First-principles data

tetragonal LaAu2B2 [No. 139] | r²SCAN+rVV10 | ρ0 × λ (∥ c) 12.77 10⁻¹⁶ Ω m²
hcp Mg [No. 194], biaxially strained by +0.5% in the (0001) plane | GGA-PBEsol | ρ0 × λ (∥ c) 8.991 10⁻¹⁶ Ω m² | ΔE vs. the undeformed cell 0.348 meV atom⁻¹ | mean in-plane stress (negative in compression) 0.403 GPa